uncovered (111) face of iridium, surface Ir atom (bonded to 9 Ir, and to O of the adsorbate; level with the adsorbate-free surface's top heavy atom) beside reacted SOCl2 (split into OS (on Ir) and 2 × Cl (on Ir)), coverage 0.98 per nm²
functional: r2SCAN+rVV10
remark: other products may be lower
shortest bond length Ir-Ir: 2.66 Å
longest bond length Ir-Ir: 2.77 Å
bond length Ir-O (to the adsorbate): 2.08 Å

SiF(NH3) + F channel of gas-phase SiF2(NH3) dissociation
functional: r2SCAN-D4//ωB97X-D3(BJ)
remark: not checked against measurements
bond dissociation energy at 0 K: 6.36 eV

the gas-phase dissociative electron attachment e⁻ + (CF3)2C=CH2 → CF3CCH2 + CF3⁻, parent molecule: hexafluoroisobutene
functional: PBE0-D3(BJ)//ωB97X-D3(BJ)
remark: not checked against measurements
thermochemical threshold energy at 0 K: 2.83 eV

interstitial hydrogen in amorphous indium gallium oxide (In:Ga = 2:1)
functional: HISS
remark: a learned potential made the glass; not checked against measurements
standard deviation over samples of the transition level (+1/-1, between each charge's most stable site, counting only the hydride at -1): 0.13 eV